First-principles data

chalcopyrite MgGeAs2 was studied in HSE06, where its theoretical bandgap energy equals 1.41 eV. Th3Cu4P4O2 (I4/mmm) was studied in HSE06, where its theoretical bandgap energy equals 0.00 eV. Within HSE06, Cu2BeSnS4 (I-42m) is found to have a theoretical bandgap energy of 1.17 eV. Within HSE06, Zn2AlO2N (Cmc2_1) is found to have a theoretical bandgap energy of 3.34 eV.